First-principles data

rev-vdW-DF2 gives monoclinic Pb2HgS2Br2 (No. 12) a mean distance between the bromine site and the 6 closest atoms of 3.375 angstrom.